formula, space group, theory, result
cubic Rb2MnGeBr6, "Fm-3m, cubic", HSE06, theoretical Eg^dir 2.84 eV
Na2TlNpS4, P2/m, r2SCAN, highest spin moment in any atom-centred sphere 2.67 μB